First-principles data

## Ba<sub>3</sub>CdIrO<sub>6</sub> [No. 167]
r2SCAN shifted to the HSE06 gap results
direct optical absorption onset E<sub>onset</sub> at 10 μm⁻¹: 1.50 eV
limiting efficiency of a 0.5-micrometre-thick solar cell based on the direct absorption spectrum: 19.4 %

## DyY3V4O16 [C222]
r²SCAN results
energy above the convex hull: 0.0 meV per atom
ρ<sub>calc</sub>: 4.63 g/cm^3

## NaCeIn2Cl6 [C2/m]
r2SCAN+U results
Ce–Cl nearest-neighbor distance: 2.74 Å
Na–Cl nearest-neighbor distance: 2.77 Å
In–Cl nearest-neighbor distance: 3.17 Å

## FeRh<sub>4</sub>Zn<sub>2</sub>Sn [No. 123]
HSE06 results
calculated band gap: 0.0 eV

## Sr<sub>3</sub>Pd<sub>2</sub>Au<sub>2</sub>Ge<sub>4</sub> [No. 71]
r²SCAN results
L* value: 79
CIELAB a* (+ red, − green): -3
CIELAB yellow-blue coordinate b*: 8
CIELAB chroma: 8

## C<sub>7</sub>H<sub>9</sub>Cl<sub>4</sub>Hg<sub>2</sub>NO [No. 2]
r2SCAN+rVV10 results
band-gap shift per unit pressure: -13.0 meV/GPa
calculated bandgap volume deformation potential α<sub>V</sub>: 0.21 eV
calculated hydrostatic deformation potential of the lowest direct gap (dE/d ln V): -0.17 eV
bulk modulus (K): 15.8 GPa

## RbGeCl<sub>5</sub> [No. 44]
r2SCAN+rVV10 results
m<sub>h</sub>* along a: 1.6 m_0
effective hole mass parallel to b: 3.3 m_0
c-axis hole effective mass: 8.2 m_0

## Hf<sub>2</sub>Zn<sub>3</sub>In<sub>3</sub> [No. 47]
r²SCAN results
mean atomic volume: 19 Å^3/atom

## K<sub>2</sub>ThGe<sub>2</sub>O<sub>6</sub> [No. 12]
r2SCAN shifted to the HSE06 gap results
long-wavelength refractive index: 1.79
high-frequency dielectric constant: 3.21
real refractive index (589 nm): 1.82
long-wavelength Δn: 0.013
birefringence at 589 nm: 0.018
Abbe number: 37

## Ca<sub>3</sub>LaMn<sub>4</sub>O<sub>12</sub> [No. 6]
r2SCAN+U results
average volume of calcium atoms by Bader partitioning: 11.2 Å^3
average volume of lanthanum atoms by Bader partitioning: 16.3 Å^3
average volume of manganese atoms by Bader partitioning: 6.8 Å^3
average volume of oxygen atoms by Bader partitioning: 11.6 Å^3

## TlMnInI4 [P21/m]
r2SCAN+U+rVV10 results
average Bader charge of Tl: 0.62 e
average Bader charge of Mn: 1.14 e
average Bader charge of In: 0.68 e
average Bader charge of I: -0.61 e

## KLiOsBr<sub>6</sub> [No. 163]
r2SCAN+rVV10 results
formation energy from the elements: -0.9 eV atom⁻¹

## Sc<sub>4</sub>FeCo<sub>3</sub> [No. 139]
r²SCAN results
net magnetization: 0.1 Bohr magnetons per atom

## Y<sub>2</sub>AsO [No. 166]
r²SCAN results
L* value: 61
CIELAB a* (+ red, − green): 4
CIELAB yellow-blue coordinate b*: 0.00
CIELAB chroma: 4

## Hf2TaAlB8 [P6/mmm]
r²SCAN results
bare intraband plasma frequency ħω_p: 4.73 eV
smallest principal Drude plasma energy ħω_p: 4.21 eV
ħω of the lowest plasmon: 22.85 eV
α<sub>s</sub> (opaque sample): 43 %
fraction of daylight transmitted by a 10-nm-thick film: 20 %
spectral width of the hyperbolic regime: 0.00 eV

## YMnAl<sub>2</sub> [No. 63]
r²SCAN results
net magnetization: 0.8 Bohr magnetons per atom